Computed values

[LAK ΔSCF on r²SCAN geometries] TaN(001)/monoclinic HfO2(001)/TaN(001), Ta atom (bonded to 2 O at 2.07 to 2.11 Å, 4 N at 2.12 to 2.52 Å and 1 Ta at 2.78 Å; bonded to the added O; in the electrode's outer plane) at O on N's site (in the electrode's outer plane) in a stack (remark: atoms' shifts narrowly missed their lab check; one small model of the interface; the stack has a lower, rebuilt form): ΔE_B(Ta 4f) relative to the same atom in the defect-free system = 0.09 eV
[r²SCAN ΔSCF] metal-insulator-metal stack (amorphous Ta2O5, TiN(001) electrodes, O excess of 5.2 atoms/nm²), Ta atom (bonded to 6 O at 1.86 to 2.22 Å; 3.5 Å into the amorphous Ta2O5 from the electrode's outer plane) in a stack (remark: atoms' shifts narrowly missed their lab check; one small model of the interface; the shift's zero is unsure by a few tenths of an eV): ΔBE(Ta 4f) vs. the mean in amorphous Ta2O5 at 3–5.5 Å from the metal = -0.41 eV